First-principles data

[optB86b-vdW] tetragonal Cu2ScPS2 (space group No. 139), under uniaxial strain of -3% in the [100] direction: density of states within about 0.2 eV of the Fermi level = 0.712 states/eV per atom
[PBEsol] RbCeOSe (space group Pmm2): density of states within about 0.2 eV of the Fermi level = 1.496 states/eV per atom, mean Fermi velocity = 0.415 10⁵ m/s, spin polarisation near the Fermi level = 97.98 %, largest spin moment on one atom = 0.761 μB
[rSCAN] hexagonal NbSbI (space group No. 187): density of states within about 0.2 eV of the Fermi level = 0.607 states/eV per atom
[PBE] trigonal PbSiGe2 (space group No. 156) (remark: doubtful: the k-mesh, or the interpolation on it, may be too coarse): density of states within about 0.2 eV of the Fermi level = 0.137 states/eV per atom
[PBEsol] rhombohedral ordered In0.5Al0.5Te (space group No. 166): density of states within about 0.2 eV of the Fermi level = 0.188 states/eV per atom, mean Fermi velocity = 6.827 10⁵ m/s
[PBE] Mg2Cu3O5 (space group R3m): density of states within about 0.2 eV of the Fermi level = 0.742 states/eV per atom
[LDA] MgPdF4 (space group Cmmm), +2% biaxial strain in the (010) plane: density of states within about 0.2 eV of the Fermi level = 0.884 states/eV per atom
[r2SCAN] orthorhombic CoNiRu (space group No. 44): density of states within about 0.2 eV of the Fermi level = 1.215 states/eV per atom, mean Fermi velocity = 2.515 10⁵ m/s